According to r2SCAN, W_Cu at the Al-terminated θ-CuAl2(001)/Ta-terminated WC-type TaN(0001) coincidence interface (Γ = 1/1.08 atoms/nm², 3:15 interface supercell, twisted by 15°, TaN lattice strained 0.1% and -3.7%) (remark: this method missed its lab check; an idealized interface, with no sites tried inside the TaN; may depend strongly on the coverage; the host has moments that may be an artifact; the conductor would break within itself first; the fracture surfaces are metastable) has a Rice-Wang embrittlement energy per solute atom, signed negative for embrittlers and positive for cohesion enhancers, solute ending up on the CuAl2 fracture surface of -0.63 eV and a change in work of separation per unit area, solute on the CuAl2 fracture surface of -0.09 J m-2.

According to PBEsol, P at the W(001)/TiN(001) coincidence interface (Γ = 1/0.80 atoms/nm², 8:9 interface supercell, twisted by 45°, TiN lattice strained -0.2% and -0.2%) (remark: the same calculation in r2SCAN missed its lab check; an idealized interface, with no sites tried inside the TiN) has a Rice-Wang embrittlement energy per solute atom, signed negative for embrittlers and positive for cohesion enhancers, solute ending up on the TiN fracture surface of 1.77 eV.

According to RPBE, W at the coherent Rh(111)/Ru(0001) interface (Γ = 1/0.75 atoms/nm², 1:1 interface supercell, twisted by 0°, Ru lattice strained -0.6% and -0.6%) (remark: the same calculation in r2SCAN missed its lab check; an idealized interface, with no sites tried inside the Ru; the conductor would break within itself first) has a Rice-Wang change in work of separation per solute atom, solute on the Ru fracture surface (negative if embrittling) of 2.45 eV.

At the r2SCAN level, interstitial N at the coincidence interface of C54 TiSi2(001) with N-terminated wurtzite AlN(000-1) (one solute atom per 0.79 nm², matched at 4:9 surface cells, rotated by 0.1°, AlN strained by 2.5% and 1.9%, with a the shortest axis and c the longest) (remark: this method missed its lab check; an idealized interface, with no sites tried inside the AlN; on the faces it's nearly two separate defects; the fracture surfaces are metastable; may depend strongly on the coverage; the conductor would break within itself first) shows a Rice-Wang embrittlement energy per solute atom, signed negative for embrittlers and positive for cohesion enhancers, solute ending up on the TiSi2 fracture surface of -0.54 eV and a change in work of separation per unit area, solute on the TiSi2 fracture surface of -0.11 J m-2.

According to r2SCAN, Ni-for-Rh substitution at the Σ5 (310)[001] symmetric tilt grain boundary in RhAl of CsCl type (one segregated atom for every 0.84 nm² of boundary) (remark: not checked against measurements) has a Δ(2γ_int) per solute atom in the Rice-Wang model, solute at its most stable site on either fracture surface (negative = embrittling) of 0.14 eV, a change in ideal work of separation per area, solute in its most stable free-surface site on either side of 0.03 J m-2 and a surface segregation energy from a substitutional site in bulk RhAl, solute at its most stable site on either fracture surface (negative if bound) of -0.48 eV.

According to r2SCAN, interstitial H at the coincidence interface of C54 TiSi2(001) with Si-terminated 3C-SiC(111) (one solute atom per 0.59 nm², matched at 3:7 surface cells, rotated by 10.7°, SiC strained by 1.6% and 1%, with a the shortest axis and c the longest) (remark: this method missed its lab check; an idealized interface, with no sites tried inside the SiC) has a Rice-Wang embrittlement energy per solute atom, signed negative for embrittlers and positive for cohesion enhancers, solute ending up on the TiSi2 fracture surface of -0.62 eV and a change in work of separation per unit area, solute on the TiSi2 fracture surface of -0.17 J m-2.

At the r2SCAN level, Si segregant at the N-terminated Ir(111)/WC-type TaN(0001) coincidence interface (Γ = 1/1.02 atoms/nm², 16:13 interface supercell, twisted by 13.9°, TaN lattice strained 2.7% and 2.7%) (remark: this method missed its lab check; an idealized interface, with no sites tried inside the TaN; the fracture surfaces are metastable) shows a Rice-Wang embrittlement energy per solute atom, signed negative for embrittlers and positive for cohesion enhancers, solute ending up on the TaN fracture surface of 0.46 eV and a change in work of separation per unit area, solute on the TaN fracture surface of 0.07 J m-2.

At the r2SCAN level, Ir at the coincidence interface of Cu(111) with bcc Ta(110) (one solute atom per 0.78 nm², matched at 14:10 surface cells, rotated by 10.2°, Ta strained by 3.1% and -2.7%) (remark: this method missed its lab check; an idealized interface, with no sites tried inside the Ta; the conductor would break within itself first) shows a Rice-Wang change in work of separation per solute atom, solute on the Ta fracture surface (negative if embrittling) of -0.08 eV and a change in work of separation per area for cleavage that leaves the solute on tantalum of -0.02 J m-2.

According to PBEsol, ruthenium substituted for silicon at the (101) twin boundary in MnP-structured NiSi (one segregated atom for every 1.01 nm² of boundary) (remark: not checked against measurements; may depend strongly on the coverage; the fracture surfaces are metastable) has a Rice-Wang strengthening energy per solute atom (positive = strengthening, negative = embrittling), solute left at its as-cleaved site of 0.33 eV.

At the RPBE level, Ag located at the Σ5 (001) twist grain boundary of fcc Ir (one segregated atom for every 0.74 nm² of boundary) (remark: only its sign in r2SCAN was checked against measurements) shows a Rice-Wang strengthening energy per solute atom (positive = strengthening, negative = embrittling), solute left at its as-cleaved site of -0.91 eV.

According to r2SCAN, Rh at the Mo(001)/TiN(001) coincidence interface (Γ = 1/0.79 atoms/nm², 8:9 interface supercell, twisted by 45°, TiN lattice strained -0.7% and -0.7%) (remark: this method missed its lab check; an idealized interface, with no sites tried inside the TiN) has a Rice-Wang embrittlement energy per solute atom, signed negative for embrittlers and positive for cohesion enhancers, solute ending up on the TiN fracture surface of 3.99 eV and a change in work of separation per unit area, solute on the TiN fracture surface of 0.81 J m-2.

At the r2SCAN level, silicon substituted for tantalum at the (10-11) twin boundary in WC-structured TaN (one segregated atom for every 0.90 nm² of boundary) (remark: not checked against measurements) shows a Δ(2γ_int) per solute atom in the Rice-Wang model, solute at its most stable site on either fracture surface (negative = embrittling) of -2.63 eV, a change in ideal work of separation per area, solute in its most stable free-surface site on either side of -0.47 J m-2 and a surface segregation energy from a substitutional site in bulk TaN, solute at its most stable site on either fracture surface (negative if bound) of -3.96 eV.